Computed values

According to r2SCAN+rVV10, P_{Se} (next to 1 Cr and 2 V) in V₃CrSe₈ (space group R-3m) (1 in 16) (remark: doubtful: the cells may differ in a second way, such as a distortion that only some of them made, so their differences needn't come from the stated change) has a density of states within about 0.4 eV of the Fermi level of 0.439 states/eV per atom, a spin polarisation near the Fermi level of 61.99 %, a net spin moment of the cell of 9.919 μB and a largest spin moment on one atom of 2.735 μB. According to GGA-PBEsol, MgY₈S₄ (space group I4/m) has a density of states within about 0.4 eV of the Fermi level of 0.763 states/eV per atom, a shear modulus (Hill average) of 34.03 GPa, a Young's modulus (Hill average) of 86.18 GPa, an elastic constant C11 of 96.98 GPa, an elastic constant C12 of 42.49 GPa and an elastic constant C13 of 38.97 GPa. According to r²SCAN, Ti_{Zr} in ZrCu₂Ga (space group P6₃/mmc) (1 in 8) has a density of states within about 0.4 eV of the Fermi level of 0.413 states/eV per atom. At the r2SCAN+SOC level, Au_{Cu} in Ir₇Cu (space group Fm-3m) (1 in 4) shows a density of states within about 0.4 eV of the Fermi level of 1.120 states/eV per atom. At the N12 level, Ba₂PdCuP₂ (space group P-6m2) (remark: doubtful) shows a density of states within about 0.4 eV of the Fermi level of 0.312 states/eV per atom. At the optB88-vdW level, Cs₂RhBr₅ (space group P4/mmm) shows a density of states within about 0.4 eV of the Fermi level of 0.988 states/eV per atom. According to r²SCAN, As_{Se} (next to 3 Cu and 1 Ge) in orthorhombic copper germanium selenide (1 in 15) has a density of states within about 0.4 eV of the Fermi level of 0.228 states/eV per atom. At the r2SCAN+rVV10 level, Fe substituting for Pt in BaPt2 (space group Fd-3m) (1 in 16) shows a density of states within about 0.4 eV of the Fermi level of 0.493 states/eV per atom, a spin polarisation near the Fermi level of -18.63 %, a net spin moment of the cell of 2.731 μB and a largest spin moment on one atom of 3.177 μB. At the DFT-LDA level, Ga_{Al} in Nb₆WAl (space group Pm-3) (1 in 4) shows a density of states within about 0.4 eV of the Fermi level of 0.834 states/eV per atom. At the HSE level, neutral Cᵢ in Ca₄HfNb₃N₈ (space group R-3m) (32-atom cell) shows a density of states within about 0.4 eV of the Fermi level of 0.165 states/eV per atom. At the HSE level, neutral V_{U} in UAsTe (space group P4/nmm) (24-atom cell) shows a density of states within about 0.4 eV of the Fermi level of 0.233 states/eV per atom, a spin polarisation near the Fermi level of 24.60 %, a net spin moment of the cell of 14.16 μB and a largest spin moment on one atom of 1.985 μB. At the optB88-vdW level, neutral V_{Sn} (4-fold site) in Ca₂Pt₄ZnSn₃ (space group P-4m2) (30-atom cell) shows a density of states within about 0.4 eV of the Fermi level of 0.504 states/eV per atom.